Task: estimate the PBEsol on HSE06 geometries result for a substitutional Be impurity at the Ga site complexed with a Li interstitial in monoclinic Ga2O3 (charge +1, spin 1/2, on the Ga site with 4 O at a mean 1.84 Å, about Cs symmetry, nucleus: Ga with 4 O at 1.82 to 1.89 Å, 4.25 Å from the atom with the most spin, mean of 2 alike) (remark: the isotropic part lacks core polarization).
Answer: ⁶⁹Ga isotropic hyperfine coupling -11.0 MHz and ⁶⁹Ga anisotropic hyperfine parameter b (A∥ = a + 2b) 1.13 MHz

Q: What does DD-PBE0 on HSE06 geometries give for a Ga-on-As antisite complexed with a substitutional S impurity at the As site in zinc-blende GaAs (charge 0, spin 1/2, about C1 symmetry, nucleus: Ga with 3 As at 2.44 to 2.48 Å and 1 Ga at 2.52 Å, 2.52 Å from the atom with the most spin) (remark: sensitive to the k-mesh; the isotropic part lacks core polarization)?
A: The ⁶⁹Ga isotropic hyperfine coupling is 395 MHz and the ⁶⁹Ga anisotropic hyperfine parameter b (A∥ = a + 2b) is 55.0 MHz.